crystal	space group	system	theory	remark	surface energy σ [J/m2]
ZrCu4S4	No. 121	(1 0 0) slab	r²SCAN	-	0.28
Sc3TaRu4	I4/mmm	(102) surface	r²SCAN	-	2.47
Fe13Ni3	Amm2	(111) surface	r²SCAN	-	2.43
Sc2CaO4	No. 62	(0 0 1) slab	r²SCAN	-	1.20
Au9Ge2O11N	No. 1	(0 1 -1) slab	r²SCAN	-	0.27
SrLaMgRuO6	Pc	(11-3) surface	r²SCAN	-	1.41
NiCo2Ge2	No. 51	(0 1 1) slab, NM calculation	PBEsol	-	2.03
Bi16Al31ZrSb16	No. 5	(1 1 -1) slab	r²SCAN+rVV10	-	0.64
AgSi15C16	No. 8	(0 2 1) slab	r²SCAN	-	2.47
TiGeSi	No. 15	(0 1 0) slab	LDA	-	1.79
AlMgY	No. 189	(11-20) slab	r²SCAN	-	1.23
c-Zr3N4	I-43d	(100) surface	r²SCAN	may be polar	2.00
Zn2SrSb2	No. 164	(10-11) slab	r²SCAN	-	0.33
As3TeSe6	No. 11	(1 0 -2) slab	r²SCAN+rVV10	perhaps lowered by a distortion	0.24
Al8Mg9Ca3Si12O48	No. 5	(1 0 0) slab	r²SCAN	may be polar	1.84
CaAsI	No. 11	(0 0 1) slab	r²SCAN	-	0.04